Formula, Symmetry, System, Functional, Remark, Substitution energy [eV]
delta-AuSn, P63/mmc, "Ru substituting for Au, 1 in 16", DFT-PBEsol, doubtful, 0.59
InGa3N2As2, Cmm2, "O substituting for N, 1 in 8", DFT-PBEsol, -, -2.60